4H-carborundum, Ti–O defect pair (Ti_{Si}–O_{C}), 4H polytype, charge -1, spin 1/2, on the hexagonal site of C and the quasi-cubic site of Si, about Cs symmetry, nucleus: Si with 4 C at 1.84 to 1.89 Å, 3.32 Å from the atom with the most spin, mean of 2 alike | DD-PBE0 on HSE06 geometries (remark: the isotropic part lacks core polarization) | Fermi-contact hyperfine coupling a for silicon-29: -18.8 MHz | anisotropic ²⁹Si hyperfine constant b (A∥ = a + 2b): -1.39 MHz